{"formula": "Ca4VO5", "sg": "C2/m", "xc": "r²SCAN", "largest atomic moment [μB]": 2.22, "magnetisation [T]": 0.00, "lead of parallel spins over the best other order [meV per magnetic atom]": -72}
{"formula": "Mn₃Pd₄In", "sg": "Pmma, no. 51", "xc": "r²SCAN", "largest atomic moment [μB]": 4.13, "magnetisation [T]": 0.00, "size of the spin polarisation at Fermi level [%]": 0.00, "lead of parallel spins over the best other order [meV per magnetic atom]": -91}
{"formula": "ZrFe₄Be₈", "sg": "I4/mmm, no. 139", "xc": "r²SCAN", "largest atomic moment [μB]": 2.02, "magnetisation [T]": 0.00, "size of the spin polarisation at Fermi level [%]": 0.00, "lead of parallel spins over the best other order [meV per magnetic atom]": -45}
{"formula": "FeHf₂ZrN₅", "sg": "C2/m, no. 12", "xc": "r²SCAN", "largest atomic moment [μB]": 3.24, "magnetisation [T]": 0.00, "size of the spin polarisation at Fermi level [%]": 0.00, "lead of parallel spins over the best other order [meV per magnetic atom]": -477}
{"formula": "Fe₃GaN₄", "sg": "I4̄2m, no. 121", "xc": "r²SCAN", "largest atomic moment [μB]": 3.27, "magnetisation [T]": 0.00}
{"formula": "VO₂", "sg": "Cmcm, no. 63", "xc": "r²SCAN+U", "largest atomic moment [μB]": 1.47, "magnetisation [T]": 0.00, "lead of parallel spins over the best other order [meV per magnetic atom]": -9}
{"formula": "Sr₅VSb₄", "sg": "P1, no. 1", "xc": "r²SCAN", "remark": "the magnetic order is undecided", "largest atomic moment [μB]": 1.63, "magnetisation [T]": 0.01}
{"formula": "HfNbMn₃Ga", "sg": "P6₃mc, no. 186", "xc": "r²SCAN", "largest atomic moment [μB]": 3.09, "magnetisation [T]": 0.00, "size of the spin polarisation at Fermi level [%]": 0.00, "lead of parallel spins over the best other order [meV per magnetic atom]": -135}
{"formula": "NbMn₃C", "sg": "P4/nmm, no. 129", "xc": "r²SCAN", "remark": "the magnetic order is undecided", "largest atomic moment [μB]": 3.56, "magnetisation [T]": 0.00, "size of the spin polarisation at Fermi level [%]": 0.00}
{"formula": "Co₂RuO₄", "sg": "Imm2, no. 44", "xc": "r²SCAN", "largest atomic moment [μB]": 2.35, "magnetisation [T]": 0.00, "lead of parallel spins over the best other order [meV per magnetic atom]": -18}
{"formula": "Ni₂MoO₅", "sg": "I4₁/amd, no. 141", "xc": "r²SCAN", "largest atomic moment [μB]": 1.55, "magnetisation [T]": 0.00, "lead of parallel spins over the best other order [meV per magnetic atom]": -53}
{"formula": "Sc₂Nb₃Mn₉Al", "sg": "C2, no. 5", "xc": "r²SCAN", "largest atomic moment [μB]": 3.22, "magnetisation [T]": 0.00, "size of the spin polarisation at Fermi level [%]": 0.00}
{"formula": "Mn₂Pd₃S₆", "sg": "Pmma, no. 51", "xc": "r²SCAN", "largest atomic moment [μB]": 3.85, "magnetisation [T]": 0.40, "size of the spin polarisation at Fermi level [%]": 100, "lead of parallel spins over the best other order [meV per magnetic atom]": 129}
{"formula": "Tb₃Cr₃Te₄", "sg": "Pm, no. 6", "xc": "r²SCAN", "remark": "4f moments left out", "largest atomic moment [μB]": 3.24, "magnetisation [T]": 0.00, "size of the spin polarisation at Fermi level [%]": 0.00, "lead of parallel spins over the best other order [meV per magnetic atom]": -403}
{"formula": "ScMoO₂", "sg": "P2/c, no. 13", "xc": "r²SCAN", "largest atomic moment [μB]": 1.59, "magnetisation [T]": 0.00, "size of the spin polarisation at Fermi level [%]": 0.00, "lead of parallel spins over the best other order [meV per magnetic atom]": -278}
{"formula": "Ba₂RuO₆", "sg": "Imm2, no. 44", "xc": "r²SCAN", "remark": "the magnetic order is undecided", "largest atomic moment [μB]": 1.08, "magnetisation [T]": 0.18, "size of the spin polarisation at Fermi level [%]": 100, "lead of parallel spins over the best other order [meV per magnetic atom]": 7}